First-principles data

O on As's site next to interstitial H in zinc-blende AlAs (F-43m) (in its lowest form at each charge) was studied in r2SCAN (remark: not checked against measurements), where its P_min (q = 0), lowest principal value of the elastic dipole tensor Pij (P > 0 for expansion) equals -16.9 eV, its intermediate principal elastic dipole component, charge 0 (sign convention: positive = expansive) equals -13.7 eV and its elastic dipole tensor, max. principal value (q = 0, > 0 for expansion) equals 0.2 eV. Within ωB97X-D3(BJ), gaseous O3⁻ (doublet, anion of: ozone) is found to have a r(O–O) of 1.330 Å and a O-O-O angle of 115 degrees. AlMe2Cl adsorbed on fluorinated bixbyite In2O3(111), with 10.1 F per nm² (undissociated, 0.56 molecules/nm²) was studied in r²SCAN+rVV10 (remark: not checked against measurements; one of several forms of this termination; counts from the monomer, though the vapour can be largely dimers; a bond of the surface opens), where its ΔE_ads (negative means binding) equals -2.51 eV. A Ga atom (bonded to 5 O at 1.82 to 2.03 Å) in non-crystalline In-Ga oxide of metal composition In:Ga = 1:2 (quenched structure 1, no defects) was studied in HSE06 on r²SCAN geometries (remark: such values missed their lab check; a learned potential made the glass), where its ⁷¹Ga quadrupole coupling constant (C_Q) equals -37.0 MHz. 2V_S (adjacent, same sublayer) in free-standing monolayer 1T-PtS₂ was studied in HSE06 (remark: not checked against measurements), where its association energy (> 0 is attractive) for neutral defects equals -0.02 eV. Within r²SCAN-D4/SMD//B3LYP-D4 with no outer waters, the reaction of [In(H₂O)₆]³⁺ with C₂H₃O₂⁻ in water to give [In(C₂H₃O₂)(H₂O)₅]²⁺ and H₂O (ligand, in any protonation state: acetate) (remark: the same calculation in ωB97M-V/SMD missed its lab check; the method's mean absolute error on like measurements is 8.8 log units) is found to have a log10 of the complex formation constant at 25 °C of 13.8. Within HISS, F on O's site next to interstitial H in monoclinic HfO2 (P21/c) (on the O site with 3 Hf neighbours at a mean 2.08 Å, net spin 1 μB at charge +1 and 0 μB at charge 0, in a metastable form at charge 0) (remark: one charge is never the lowest (negative U); a lower electronic state was found; such values missed their lab check) is found to have a Franck–Condon shift dFC in charge state +1, from the geometry of charge state 0 of 0.90 eV, a dimensionless Huang–Rhys coupling constant S for the defect relaxing in charge state +1 from its charge 0 geometry of 25, a ħΩ (charge +1, +1/0 configuration coordinate) of 29 meV, a Franck–Condon shift dFC in charge state 0, from the geometry of charge state +1 of 0.65 eV, a dimensionless Huang–Rhys coupling constant S for the defect relaxing in charge state 0 from its charge +1 geometry of 17 and a ħΩ (charge 0, +1/0 configuration coordinate) of 28 meV. Within r²SCAN+rVV10 with HSE06 band edges + a hydrogenic model with r²SCAN's band mass, interstitial Li in alpha-SnO (P4/nmm) (in the growth that favours it most, with chemical potentials relative to the elements of -1.95 eV for Li) (remark: an unsure finite-size correction; a lower state may be missing; not checked against measurements) is found to have a defect formation energy ΔHD,q (q = 0, EF = EV) of 2.09 eV. Within r2SCAN, an O atom (bonded to 1 In and 2 Ga; to 2 In and 1 Ga without the defect; 3.96 Å from the defect) at an O vacancy (charge +2; the missing O was bonded to 2 In, 1 Ga and 1 Zn; nearest metals Zn at 2.0 Å, In at 2.4 Å, Ga at 2.6 Å, In at 2.8 Å and Zn at 3.2 Å) in InGaZnO₄ (amorphous, quench rate = 3 K/ps) (remark: not checked against measurements; a learned potential made the glass; without the cell's charged background, about 0.2 eV higher per unit of positive charge; with the core hole its sign may differ) is found to have an initial-state O 1s core-level binding energy shift relative to the O average in the defect-free film of 0.45 eV and a defect-induced initial-state shift in the O 1s binding energy of the same atom of 0.73 eV. C penetration into Ir(100) (1.7 × 10¹⁴ C atoms/cm², from the preferred adsorption site to the preferred site up to 2.15 Å below the surface) was studied in r²SCAN+rVV10 + harmonic transition-state theory on rescaled rev-vdW-DF2 geometries and vibrations (remark: the real surface reconstructs, unlike this one), where its base-10 logarithm of the rate constant in s⁻¹ at 200 °C equals -16.8, its base-10 logarithm of the rate constant in s⁻¹ at 300 °C equals -11.6 and its base-10 logarithm of the rate constant in s⁻¹ at 400 °C equals -7.9. Within HSE06 on r²SCAN geometries, an In atom (bonded to 6 O; 3.12 Å from the defect) at interstitial H (charge -1; as H on metal; nearest metals In at 1.9 Å, In at 2.0 Å, In at 2.8 Å, In at 3.1 Å and In at 3.4 Å) in amorphous 2:2:1 indium-gallium-zinc oxide (remark: such values missed their lab check, which had only other elements; a learned potential made the glass; usually not the lowest form at this charge; the sign means little, as η is near 1) is found to have a C_Q (e²qQ/h) of ¹¹⁵In of -159 MHz. adsorbed Si₂H₆ on bare Cu(111) (undissociated, 1.14 molecules/nm²) was studied in RPBE (remark: the same calculation in r2SCAN+rVV10 missed its lab check; partly dissociated, with a bond stretched by over 18%; at best metastable, as a reacted form is lower in r2SCAN+rVV10), where its ΔE_ads (negative means binding) equals -0.11 eV. Within G0W0 from r²SCAN + r²SCAN relaxation energies, the point defect W_Mg in rutile MgF₂ (remark: spin-orbit coupling matters here, and is left out; less sure for a partly filled d or f shell; an unsure finite-size correction; the carriers may be the host's own; a charge may not be stable; the host's gap may be too narrow; not converged with the cell's size; not checked against measurements) is found to have a charge-state transition level (+3/+4) referenced to the VBM of 1.78 eV. Within HSE06-D3(BJ)//r²SCAN+rVV10, the reaction O-H* + SiH2(NEt2)2 → O-SiH2(NEt2)* + HNEt2 (first ligand exchange) on hydroxylated ZrO₂ (monoclinic) (-111), 4.5 bridging OH/nm^2 (1.33 nm² supercell) (remark: not checked against measurements; the by-product is still bonded) is found to have a reaction energy excluding product desorption (separated reactants to adsorbed products) of -1.90 eV and a desorption energy of the gaseous product of 1.06 eV. Within scalar-relativistic Hartree-Fock, a single gas-phase pair of neutral H and F atoms (lowest state found, impact parameter b = 0, vs. Ecm) (remark: not checked against measurements) is found to have a minimum approach distance at an energy of 1 eV of 0.632 Å, a minimum approach distance at an energy of 3 eV of 0.600 Å, a minimum approach distance at an energy of 10 eV of 0.529 Å, a minimum approach distance at an energy of 30 eV of 0.4278 Å, a minimum approach distance at an energy of 100 eV of 0.296 Å and a minimum approach distance at an energy of 300 eV of 0.179 Å. A surface Si atom (bonded to 4 Ni and Si, and to O of the adsorbate; 0.1 Å below the adsorbate-free surface's top heavy atom; one of 2 alike) beside intact adsorbed acetylacetone (enol) on pristine (010) facet of Pnma NiSi (smallest lattice constant b) (adsorbed at a surface density of 0.89 × 10¹⁴ per cm²) was studied in r²SCAN on r²SCAN+rVV10 geometries (remark: the thin slab distorts; the surface is metastable, as it has a lower form), where its Bader effective charge of silicon in the ground state equals 0.77 e and its Si Bader charge (core-hole state, incl. hole charge) equals 0.06 e. Bis(ethylcyclopentadienyl)ruthenium adsorbed on a full inhibitor layer of CF3COOH (bound by CF3COOH + NH2* → C2O2F3* + NH3; 3.4 per nm²), less one molecule per cell, on amorphous Si3N4 with 4.3 NH2 and 4.3 NH per nm² (1.16 nm² cell, gas at 10 Pa) was studied in transition-state theory on rev-vdW-DF2//r²SCAN+rVV10 (remark: not checked against measurements; one patch of a glass that a learned potential made; the slab has a lower form; with estimated vibrations), where its log10 of the equilibrium fractional coverage by the intact molecule at 250 °C, ignoring reactions equals -8.0. The point defect Oᵢ in orthorhombic RhSi (Pnma) (p(H₂O) = p(H₂) = 1 bar, assuming no compound formation) was studied in RPBE on rescaled r²SCAN geometries (remark: not checked against measurements), where its log10 of the oxygen solubility (atoms per host atom) at 100 °C equals -40.8, its log10 of the oxygen solubility (atoms per host atom) at 400 °C equals -23.7 and its log10 of the oxygen solubility (atoms per host atom) at 800 °C equals -15.6. an SnS-type monolayer of GeSe (at +2% strain along the zigzag axis with the other axis held, in a form with the polar displacement turned along the zigzag axis, on the polar form's lattice) was studied in PBEsol (remark: not checked against measurements), where its energy measured from that of the polar phase equals 11.18 meV per 4-atom cell. the reaction CH3CHNH* → CH3CNH* + H* on Rh(111) was studied in optB88-vdW//rev-vdW-DF2 (remark: not checked against measurements), where its surface reaction energy ΔE, each adsorbate in its own cell equals -0.28 eV. Within PBEsol on rescaled r²SCAN geometries, a freestanding 1.95 nm thick membrane with (001) surface orientation, made of tetragonal WSi₂ (I4/mmm) (15-atomic-layer slab, both surfaces Si-terminated, unrelaxed spacing of 1.29 Å to the subsurface W layer, T = 300 K, transport along [110]) (remark: not checked against measurements) is found to have a ballistic electrical conductance per unit width with a rigid -0.2 eV shift of the Fermi level of 9.16 G₀/nm, a ballistic electrical conductance per unit width with a rigid -0.1 eV shift of the Fermi level of 7.49 G₀/nm, a ballistic electrical conductance per unit width with a rigid +0.1 eV shift of the Fermi level of 7.84 G₀/nm and a ballistic electrical conductance per unit width with a rigid +0.2 eV shift of the Fermi level of 10.2 G₀/nm. polar orthorhombic ZrO₂ (space group Pca2_1) with 3.12% of the cations replaced by Ca and 6.25% by Ta (at zero stress, one Zr₂₉Ta₂CaO₆₄ SQS realization, spatially uniform switching, roles of polar and spacer layers exchanged) was studied in PBEsol (remark: not checked against measurements), where its ΔE between final and initial polarization states, E_final − E_initial, with dopants kept on their original sites equals 0.2 meV per formula unit and its spontaneous polarisation along c, taken as half the switched charge equals 54.5 μC/cm2. A Zn atom (neighbours O at 1.92, 1.98, 2.01 and 2.04 Å; H at 1.70 Å; nearest metal Ga at 3.03 Å; 1.7 Å from the defect) at interstitial H (charge 0; as H on metal; nearest metals Zn at 1.7 Å, In at 2.0 Å, Zn at 2.8 Å, Zn at 2.9 Å and Zn at 3.0 Å) in amorphous In-Ga-Zn oxide (In:Ga:Zn = 2:1:3) was studied in HSE06 on r²SCAN geometries (remark: a learned potential made the glass; the structure isn't a minimum in HSE06; this form is never the stable one in HSE06), where its site-projected s spin magnetisation (PAW sphere) equals -0.014 electrons, its p-orbital spin population in the atom's PAW sphere equals -0.004 electrons and its d component of the site-projected spin magnetisation (PAW sphere) equals 0.073 electrons. Within ωB97M-V//ωB97X-D3(BJ), dissociative electron attachment to gas-phase ZrI producing Zr⁻ and I (remark: not checked against measurements; includes a large, rough spin-orbit shift; a ground state's spin is unsure; an atom's spin-orbit lowering may be too small) is found to have a 0 K thermochemical threshold energy of 2.82 eV.